Formula; Space group; System; Functional; Remark; Result
zinc-blende AlAs; F-43m; Be on Al's site next to interstitial H, charge 0, C3v symmetry; HSE06 at r2SCAN's lattice; -; "H–As bond length at the defect (64-site supercell, single k-point) 1.526 Å; Be–H bond length at the defect (64-site supercell, single k-point) 1.778 Å"
the aqueous cleavage of the Ge-Si bond of GeH2(SiH3)-SiH3 (a cluster model of SiGe) by F⁻; -; 6 further explicit waters, etchant at 1 mol/L, direct path with no adduct; ωB97M-V/SMD//B3LYP-D4; "this method missed its lab check; rough, as its top isn't a saddle; ωB97M-V's barriers for Ge and SiGe are far above those from measured etch rates"; "gas-phase electronic energy term in the Gibbs free energy barrier ΔG‡ at 25 °C 110.6 kJ/mol; implicit-solvent correction to the activation free energy at 25 °C 9.6 kJ/mol; vibrational zero-point term in the activation Gibbs energy at T = 25 °C -5.0 kJ/mol; thermal enthalpy component of the free energy barrier at 25 °C 5.7 kJ/mol; entropy term (-TΔS) of the free energy barrier at 25 °C 40.2 kJ/mol"
Ni2Si (dinickel silicide); No. 62; solute Mg atoms, rich limits set by the pure elements or spontaneous vacancies, ignoring other compounds; r²SCAN; this method missed its lab check; "equilibrium activation energy for diffusion by the Ni vacancy mechanism, relative to its most stable site (Ni-rich limit) 4.08 eV; activation energy for Ni-vacancy-mediated diffusion at equilibrium under Si-rich conditions, referenced to the most stable site 1.65 eV"
hydroxylated α-cristobalite SiO2(101) (single silanols, 4.9 OH/nm²); -; band of the O-H stretch of hydrogen-bonded OH2 bonded to Mg (one mode per cell) at the reacting site before the step Mg-O-H* + HfCl4 → Mg-O-HfCl3* + HCl (earlier: MgCp2 binds at O-H and loses Cp as CpH, then H2O replaces the grafted group's Cp with OH, releasing CpH), 1.6 nm² cell; r2SCAN+rVV10; "such values missed their lab check in r2SCAN+rVV10; other bonds also changed, which the equation doesn't show"; "harmonic frequency ω 3255 1/cm; ω_harm (D in place of H) 2368 1/cm"
gaseous SbH2Br; -; name: bromodihydridoantimony; binary-encounter-Bethe (BEB) theory on G0W0 levels//ωB97X-D3(BJ); not checked against measurements; "total electron ionization cross section at 10 eV 0.0495 Å²; total electron ionization cross section at 12 eV 0.790 Å²; total electron ionization cross section at 15 eV 2.70 Å²; total electron ionization cross section at 20 eV 5.38 Å²; total electron ionization cross section at 30 eV 8.49 Å²; total electron ionization cross section at 50 eV 10.2 Å²"
wurtzite GaN; P63mc; Fe on Ga's site next to interstitial N, charge +2, spin 2, about C1 symmetry, nucleus: Fe with 5 N at 1.93 to 2.04 Å, part of the defect and with the most spin; HSE06; may be spin-contaminated; "site spin magnetisation (Voronoi-cell integration) 3.809 electrons; s-projected spin magnetization within the atom's PAW sphere 0.026 electrons; spin-up minus spin-down p occupation in the atom's PAW sphere 0.080 electrons; atomic d spin population ρd (PAW sphere) 3.631 electrons"
4H-silicon carbide; -; Ag dopant on a Si site, 4H polytype, charge -2, spin 1/2, on the hexagonal site of Si, about C1 symmetry, nucleus: C with 3 Si at 1.81 to 1.84 Å and 1 Ag at 2.15 Å, with the most spin; r2SCAN on HSE06 geometries; in a test radical the isotropic part was over 25% off the all-electron value; "isotropic ¹³C hyperfine coupling constant 52.1 MHz; axial component b of the carbon-13 hyperfine tensor (A∥ = a + 2b) 30.1 MHz"
aqueous cleavage of the Si-N bond of Si(OSiH3)2(NH2)-NHSiH3 (a cluster model of silicon oxynitride) by HO2⁻ (keeping its O-O bond); -; 3 further explicit waters, etchant at 1 mol/L, associative path; ωB97M-V/SMD//B3LYP-D4; "this method missed its lab check; the vibrations don't confirm a saddle"; electronic energy of transition state 1 (silicon–oxygen bond formation) referenced to the infinitely separated reactants -27.5 kJ/mol
amorphous oxide of In and Zn in the atomic ratio 1:2; -; In atom (bonded to 5 O at 2.07 to 2.25 Å), defect-free, quenched sample 6; HSE06 on r2SCAN geometries; "such values missed their lab check, which had only other elements; a learned potential made the glass"; ¹¹⁵In C_Q -250 MHz
adsorbed CH2 on Rh(111) with preadsorbed F at 11.9 atoms/nm²; -; 1.01 nm² cell; RPBE//rev-vdW-DF2; the same calculation in rev-vdW-DF2 missed its lab check on clean surfaces; "formation energy with CH4(g) and H2(g) as reference states 1.71 eV; coverage-induced change in adsorption energy from the clean surface (positive if weaker) 0.52 eV"
monoclinic hafnia; -; F–Lu defect pair (F_{O}–Lu_{Hf}), charge +1, spin 1/2, on the O site with 3 Hf at a mean 2.08 Å, about C1 symmetry, nucleus: F with 2 Hf at 2.11 to 2.27 Å and 1 Lu at 2.22 Å, part of the defect, 2.8 Å from the atom with the most spin; PBEsol on HSE06 geometries; in a test radical the isotropic part was over 25% off the all-electron value; "isotropic ¹⁹F hyperfine coupling constant -0.41 MHz; anisotropic ¹⁹F hyperfine constant b (A∥ = a + 2b) 4.16 MHz"
Re_4 adsorbed on pristine β-Mo2N(001); -; -; PBEsol; "the same calculation in r2SCAN+rVV10 missed its lab check; reactions weren't searched for, so a lower one may exist"; energy of the surface-bond-breaking configuration relative to the lowest-energy intact configuration -1.84 eV
alpha-gallium(III) oxide; -; La dopant on a Ga site, neutral, La relaxed off the site, 1e20 defects/cm³; PBEsol (partly with r2SCAN force constants) + T-matrix and Boltzmann transport; "the same calculation in r2SCAN missed its lab check; the change in the bonds probably reaches beyond the atoms calculated"; "average phonon-defect scattering rate at 1.5 THz 1.8 ns⁻¹; average phonon-defect scattering rate at 2 THz 10 ns⁻¹; average phonon-defect scattering rate at 3 THz 110 ns⁻¹; average phonon-defect scattering rate at 4 THz 89 ns⁻¹; average phonon-defect scattering rate at 6 THz 85 ns⁻¹; average phonon-defect scattering rate at 8 THz 160 ns⁻¹"
amorphous In-Ga-Zn oxide (In:Ga:Zn = 2:3:1); -; O atom (bonded to 1 In, 1 Ga and 1 Zn at 1.83 to 2.11 Å), defect-free, quenched sample 3; HSE06 on r2SCAN geometries; "such values missed their lab check; a learned potential made the glass"; ¹⁷O C_Q 5.29 MHz
bixbyite indium(III) oxide; -; Zr–O defect pair (Zr_{In}–O_{i}), in its lowest form at each charge; HSE06; "the pair may not be bound; not checked against measurements"; "charge-state +2 relaxation volume, Fermi level pinned to the valence band edge 10.3 Å^3; relaxation volume in charge state +2 with the Fermi level at the conduction band minimum 22.2 Å^3"
one S atom on free-standing bicrystalline graphene with a 21.8° misorientation (pentagon-heptagon tilt boundary); -; -; rev-vdW-DF2 on r2SCAN+rVV10 geometries; "r2SCAN+rVV10 missed the one such barrier measured; bonds of the sheet break open; a lower site may be missing; the atom probably desorbs more easily than it passes; partly strain, at r2SCAN+rVV10's lattice constant"; energy barrier for passing through the sheet from the landing site 4.99 eV
c-silicon; -; Au–In defect pair (Au_{Si}–In_{Si}), charge 0, spin 1, about C3v symmetry, nucleus: Au with 3 Si at 2.40 to 2.41 Å and 1 In at 2.75 Å, part of the defect and with the most spin; DD-PBE0 on HSE06 geometries; the ground state is unsure; site spin magnetisation (Voronoi-cell integration) 0.281 electrons
alpha-aluminum oxide; No. 167; Mn dopant on an Al site, charge 0, spin 2, about C1 symmetry, nucleus: Al with 6 O at 1.85 to 1.97 Å, 2.81 Å from the atom with the most spin; HSE06; -; "site spin magnetisation (Voronoi-cell integration) 0.002 electrons; s-projected spin magnetization within the atom's PAW sphere 0.001 electrons"
wurtzite aluminum nitride; No. 186; Hf–H defect pair (Hf_{Al}–H_{i}), charge +1, spin 1/2, about Cs symmetry, nucleus: Hf with 5 N at 2.03 to 2.92 Å and 1 H at 2.08 Å, part of the defect, 2.08 Å from the atom with the most spin; HSE06; "this charge is never the stable one; the isotropic part lacks core polarization"; "smallest-magnitude principal value of the ¹⁷⁷Hf hyperfine tensor 1.34 MHz; ¹⁷⁷Hf A-tensor eigenvalue of intermediate magnitude -33.2 MHz; ¹⁷⁷Hf HFC principal value Aii (greatest in magnitude) -33.5 MHz"
coherently strained Si0.5Ge0.5 on (001) silicon; -; "Si atom (bonded to 1 H at 1.64 Å, 3 Si at 2.33 to 2.34 Å and 1 Ge at 2.56 Å; bonded to the added H; 0.4 Å into the Si0.5Ge0.5 from the interface) at interstitial H (charge -1; 0.5 Å into the Si from the interface) in a stack"; HSE06 ΔSCF; "atoms' shifts narrowly missed their lab check; one small model of the interface; the frozen core made Si's shifts 12% too large in test molecules"; Si 2p CLS vs. the mean BE in the defect-free Si0.5Ge0.5 interior -0.46 eV
transition state for protolytic elimination of HF from TiF4 + CH3C(O)OH to form Ti(CH3C(O)O)F3 in the gas phase; -; singlet path; ωB97X-D3(BJ); -; "incipient H–F bond distance 0.97 Å; BO_Mayer(H–F) of the forming bond 0.82"
rutile TiO2; P42/mnm; Mg on Ti's site next to a vacancy of O, charge -1, spin 1/2, about C1 symmetry, nucleus: Ti with 6 O at 1.97 to 2.05 Å, with the most spin; HSE06; "hardly checked against measurements for such a metal; much of the isotropic part may be the PAW potential's error; the orbital term is left out, and may be large"; ⁴⁷Ti isotropic hyperfine coupling constant 31.1 MHz
aqueous cleavage of the Si-P bond of SiH2(OH)-PH2 (a cluster model of phosphorus-doped silicon) by water (helped by NH3); -; 3 further explicit waters, etchant at 1 mol/L, associative path; LC-ωPBE-D3(BJ)/SMD//B3LYP-D4; this method missed its lab check; "maximum Gibbs energy rise from the reactants or any minimum to a later transition state at 25 °C 49.6 kJ/mol; log₁₀(k_TST/s⁻¹) per bond (25 °C, [etchant] = 1 M) 4.1"
gas-phase reaction Ta((CH3)3CN)(N(CH3)2)3 + SiH2Cl2 ⟶ Ta(SiH2ClNC(CH3)3)(N(CH3)2)3Cl, an addition; -; -; ωB97M-V//ωB97X-D3(BJ); not checked against measurements; "enthalpy of reaction at 298 K -111.5 kJ/mol; ΔGr at 1 bar and 100 °C -35.3 kJ/mol; ΔGr at 1 bar and 200 °C -15.2 kJ/mol; ΔGr at 1 bar and 300 °C 4.6 kJ/mol; ΔGr at 1 bar and 400 °C 24.2 kJ/mol"
polar o-phase (Pca21) ZrO2 (001) film with 6 layers of metal ions and vacuum on both sides; -; polar axis c, 1×2 cell, with 2 × (OH⁻ added on the positive face and H⁺ added on the negative face), doped with 1 Be for Zr and 1 O vacancy per 53 Å² cell, dopants in the outermost cation layer at the polarization's positive face; LDA on r2SCAN+rVV10 geometries; "not checked against measurements; includes a lasting rearrangement of the host; sensitive to the arrangement of H"; dopant-induced shift in the vacuum-level step ΔE_vac (P+ surface minus P− surface) 0.16 eV
tantalum nitride Ta4N3; No. 139; Ag dopant on a N site, vacancy-ordered rock-salt structure, the lowest of the inequivalent sites; r²SCAN; -; "net Bader charge of silver -1.21 e; μ(Ag) 0 μ_B; defect relaxation volume 17.0 Å^3; shortest silver-tantalum distance 2.46 Å; shortest silver-nitrogen distance 3.11 Å"
BaTiO3 (BTO); No. 99; tetragonal perovskite structure, in shear on (011) along [100], other stresses relaxed; PBEsol; in r2SCAN the structure is unstable, or nearly so, even before it's strained; shear component of the Cauchy stress at an imposed shear strain of 1.4% 1.26 GPa
ZrCp(NMe2)3 adsorbed on fluorinated monoclinic ZrO2(-111), with 18.0 F per nm²; -; coverage 0.75 per nm², intact; r2SCAN+rVV10; "the surface is metastable, as it has a lower form; a bond of the surface opens"; "E_def(surface) 1.28 eV; adsorbate contribution to the deformation energy 1.37 eV; interaction energy of the deformed adsorbate and surface -3.87 eV; nonlocal dispersion contribution to the adsorption energy -0.80 eV"
RuSi; Pm-3m; neutral Si vacancy, rich limits set by the pure elements or spontaneous vacancies, ignoring other compounds; optB86b-vdW on r2SCAN geometries; not checked against measurements; "E_f (Ru-rich) 0.00 eV; E_f (Si-rich) 0.60 eV"
β-Si3N4(0001) (6.0 NH2/nm², 6.0 NH/nm²); -; "Si atom (in H5N2Si; bonded to 2 H and N, and to N of the surface) of the adsorbed product of the step N-SiH2Cl* + N2H4 → N-SiH2(NHNH2)* + HCl (earlier: SiH2Cl2 binds at N-H and loses Cl as HCl), coverage 0.67 per nm²"; r2SCAN on r2SCAN+rVV10 geometries; the product may have lower forms; "Bader charge on Si in the ground state 2.87 e; final-state partial charge on Si from Bader analysis, including the charge of the core hole 2.45 e; extra electrons in the adsorbate's Bader volumes with the core hole relative to the ground state (overestimate of charge transfer) 0.35"
amorphous mixed oxide of indium, gallium and zinc in the atomic proportions 1:3:6; -; "In atom (bonded to 5 O; 3.78 Å from the defect) at interstitial H (charge -1; as H on metal; nearest metals Ga at 1.6 Å, Ga at 2.0 Å, Ga at 2.9 Å, In at 3.0 Å and Zn at 3.3 Å)"; r²SCAN; "not checked against measurements; a learned potential made the glass; usually not the lowest form at this charge; without the cell's charged background, about 0.2 eV higher per unit of positive charge; with the core hole its sign may differ"; "initial-state In 1s core-level binding energy shift relative to the In average in the defect-free film -0.06 eV; initial-state contribution to the In 1s binding energy shift, referenced to the same atom with no defect present 0.16 eV"
C; Fd-3m; Y on C's site, charge 0, spin 1/2, about Cs symmetry, nucleus: C with 4 C at 1.49 to 1.59 Å and 1 Y at 2.43 Å, 1.49 Å from the atom with the most spin, mean of 2 alike; r2SCAN on HSE06 geometries; -; site spin magnetisation (Voronoi-cell integration) -0.001 electrons